Calculated properties

crystal; space group; functional; harmonic mean of the directional hole effective masses [m0]; optical transition energy (median) [eV]
Pb2ZrTiO6; P4/mmm; PBEsol; 0.432; 5.374